Calculated properties

compound	space group	functional	result
monoclinic UCaNa2Cl8	P2/m	r²SCAN+U	EFG tensor eigenvalue Vzz for Na 0.71 ×10²¹ V/m²; asymmetry parameter η of the Na EFG tensor 0.01; Na NQCC (absolute value) 1.78 MHz; highest NQR transition frequency for Na 0.891 MHz; EFG tensor eigenvalue Vzz for Ca -4.68 ×10²¹ V/m²; asymmetry parameter η of the Ca EFG tensor 0.34
AgAlBr2Cl2	P1	r²SCAN+rVV10	Ag 4d PDOS per atom integrated over occupied states 9.9; occupied Ag 4d band center relative to the valence band maximum -1.54 eV; Al 3p PDOS per atom integrated over occupied states 1.5; Br 4p PDOS per atom integrated over occupied states 5.4; occupied Br 4p band center relative to the valence band maximum -1.88 eV; Cl 3p PDOS per atom integrated over occupied states 5.5
Cs3AuH4	Imm2	r²SCAN+SOC	Eg (r2SCAN+SOC) 2.00 eV
rhombohedral CuIr2Ba	R3m	r2SCAN meta-GGA	Ba 5p PDOS per atom integrated over occupied states 6.0; barium 5p band centre (filled states only, Fermi level at zero) -13.67 eV; Ir 5d PDOS per atom integrated over occupied states 8.1; iridium 5d band centre (filled states only, Fermi level at zero) -3.03 eV; Cu 3d PDOS per atom integrated over occupied states 9.7; copper 3d band centre (filled states only, Fermi level at zero) -2.98 eV